Calculated properties

PBE run on GaAl2BP4 in Pm, +2% biaxial strain in the (001) plane finished: energy relative to the unstrained cell = 6.733 meV/atom, mean in-plane stress, positive in tension = 2.912 GPa
PBE run on In3NPAs in Cm, -0.8% uniaxial strain along [001] finished: energy relative to the unstrained cell = 0.249 meV/atom, uniaxial stress, positive in tension = -0.403 GPa
GFN1-xTB (tight binding) run on Sn2Si3Ge5 in Imm2, -1% biaxial strain in the (001) plane finished: energy relative to the unstrained cell = 1.546 meV/atom, mean in-plane stress, positive in tension = -1.006 GPa
PET-OMAD-S+D3(BJ) (machine-learned potential) run on Cd2STe in P3m1, -1% uniaxial strain along [11-20] finished: energy relative to the unstrained cell = 0.349 meV/atom, uniaxial stress, positive in tension = -0.404 GPa